RuI$_{3}$ in P6$_{3}$/mcm, #193, [0001], [1$\bar{1}$00] shear strain component = +1.5% by vdW-DF3-opt2 → calculated band gap 0.00 eV
V$_{3}$Pd$_{2}$Pt in P4/mmm, #123 by r2SCAN → elastic constant C44 139.5 GPa, Poisson's ratio (Hill average) 0.283, longitudinal speed of sound in a polycrystal 5.880 km/s, transverse speed of sound in a polycrystal 3.233 km/s, elastic Debye temperature 446.0 K
Yb$_{3}$Ag$_{2}$HgGe$_{3}$ in Cm, #8 by SevenNet-l3i5 (machine-learned potential) → transverse speed of sound in a polycrystal 1.596 km/s, elastic Debye temperature 189.7 K
VTi$_{2}$Si$_{2}$C$_{5}$ in P3m1, #156, at the lattice parameters of NbTi$_{2}$Si$_{2}$C$_{5}$ by AM05 → density of states within about 0.2 eV of the Fermi level 0.539 states/eV per atom, spin polarisation near the Fermi level 20.65 %, largest spin moment on one atom 0.290 μB